First-principles data

According to a dielectric-dependent hybrid + SOC, the Ba0.5Pb0.5TiO3–Sr0.5Pb0.5Sn0.25Ti0.75O3 heterointerface grown on Sr0.5Pb0.5Sn0.25Ti0.75O3(001) has an Ev(Ba0.5Pb0.5TiO3) - Ev(Sr0.5Pb0.5Sn0.25Ti0.75O3) of 0.077 eV, a calculated energy gap of Ba0.5Pb0.5TiO3 of 2.541 eV and a calculated energy gap of Sr0.5Pb0.5Sn0.25Ti0.75O3 of 2.756 eV.

At the HSE06 + SOC level, Al0.5Ga0.5N/Al0.0625Ga0.9375N on GaN(10−10) (remark: this method failed a lab check: barrier for holes) shows an Ev(Al0.5Ga0.5N) - Ev(Al0.0625Ga0.9375N) of -0.216 eV.

At the HSE06 + SOC level, the AlAs0.125P0.8125Sb0.0625–Ge heterointerface grown on GaAs(110) shows an Ev(AlAs0.125P0.8125Sb0.0625) - Ev(Ge) of -1.326 eV, a calculated energy gap of AlAs0.125P0.8125Sb0.0625 of 1.815 eV and a calculated energy gap of Ge of 0.711 eV.

According to HSE06 + SOC, Al0.1875Ga0.8125N/GaN on Al0.0625Ga0.9375N(0001) (remark: this method failed a lab check: barrier for holes) has an Ev(Al0.1875Ga0.8125N) - Ev(GaN) of -0.147 eV.

At the a dielectric-dependent hybrid + SOC level, the PbSnO3–PbZrO3 heterointerface grown on Ba0.5Pb0.5HfO3(001) shows an Ev(PbSnO3) - Ev(PbZrO3) of -0.318 eV, a calculated energy gap of PbSnO3 of 2.950 eV and a calculated energy gap of PbZrO3 of 3.421 eV.

At the a dielectric-dependent hybrid + SOC level, the CaTiO3–Sr0.5Pb0.5TiO3 heterointerface grown on Sr0.5Pb0.5TiO3(001) shows an Ev(CaTiO3) - Ev(Sr0.5Pb0.5TiO3) of -1.030 eV, a calculated energy gap of CaTiO3 of 3.813 eV and a calculated energy gap of Sr0.5Pb0.5TiO3 of 2.560 eV.

At the a dielectric-dependent hybrid + SOC level, the La0.5Y0.5ScO3–SrZr0.75Hf0.25O3 heterointerface grown on SrZr0.75Hf0.25O3(001) shows an Ev(La0.5Y0.5ScO3) - Ev(SrZr0.75Hf0.25O3) of 0.652 eV, a calculated energy gap of La0.5Y0.5ScO3 of 6.051 eV and a calculated energy gap of SrZr0.75Hf0.25O3 of 6.032 eV.

According to HSE06 + SOC, Al0.75Ga0.25N/Al0.625Ga0.375N on AlN(0001) (remark: this method failed a lab check: barrier for holes) has an Ev(Al0.75Ga0.25N) - Ev(Al0.625Ga0.375N) of -0.165 eV.

According to a dielectric-dependent hybrid + SOC, the LaGa0.5Lu0.5O3–AgNbO3 heterointerface grown on GdScO3(001) has an Ev(LaGa0.5Lu0.5O3) - Ev(AgNbO3) of -0.578 eV, a calculated energy gap of LaGa0.5Lu0.5O3 of 6.703 eV and a calculated energy gap of AgNbO3 of 2.268 eV.

According to HSE06 + SOC, InAs/CdSe on CdSe(110) has an Ev(InAs) - Ev(CdSe) of 0.828 eV, a calculated energy gap of InAs of 0.244 eV and a calculated energy gap of CdSe of 1.387 eV.

According to a dielectric-dependent hybrid + SOC, K0.5Ag0.5TaO3/Sr0.5Pb0.5SnO3 on Sr0.5Pb0.5SnO3(001) has an Ev(K0.5Ag0.5TaO3) - Ev(Sr0.5Pb0.5SnO3) of -0.326 eV, a calculated energy gap of K0.5Ag0.5TaO3 of 3.534 eV and a calculated energy gap of Sr0.5Pb0.5SnO3 of 3.290 eV.

According to a dielectric-dependent hybrid + SOC, the SrTiO3–AgTaO3 heterointerface grown on AgTaO3(001) has an Ev(SrTiO3) - Ev(AgTaO3) of -0.270 eV, a calculated energy gap of SrTiO3 of 3.437 eV and a calculated energy gap of AgTaO3 of 3.324 eV.